Computed values

1. ordered Sc0.5Al0.5N [P3m1]: r²SCAN cell volume per atom 12.3 A^3/atom